Calculated properties

I23 Bi12SiO20(100) with a Fm-3m HfN(100) overlayer by r²SCAN+rVV10 with HSE06 band edges (remark: this method failed a lab check: a barrier's change between two metals on one substrate) → electron barrier 0.317 eV, hole barrier 3.05 eV
rosiaite-type PbSb2O6 by DFT-r2SCAN → bulk modulus 106 GPa
film of I4_1/a BaMoO4(001) on Fd-3m Si(110), fit 2 by r²SCAN+rVV10 → work of separation 0.937 J/m², shortest distance across 1.68 Å, interface dipole -2.04 eV
interface of AlGaN (Al content 18.75%) with AlGaN (Al content 75%), strained to GaN (0001) by HSE06 + SOC → electron barrier from the first layer into the second 0.694 eV, calculated first layer's gap 3.57 eV, calculated second layer's gap 4.54 eV